Computed values

Within DFT (r2SCAN), a Si vacancy near the interface of SiO2 on the polar faces of 4H-SiC (model 3) (3.2 Å into the 4H-SiC from interface 1, the Si face, (0001), of 4H-SiC against SiO2, at a site bonded to 4 C) (remark: one site in one model; the defect moves or rebonds away from this site; a broken-symmetry spin state; the same calculation in HSE06 missed its lab check) is found to have an ε(+1/0) − E_VBM, 4H-SiC of 1.41 eV and an ε(0/-1) − E_VBM, 4H-SiC of 0.92 eV.